DFT results

Calculations on CaLa5Se6 (calcium lanthanum selenide) in C2/m with r²SCAN+rVV10 yield a Ca-site V_zz of -0.02 ×10²¹ V/m².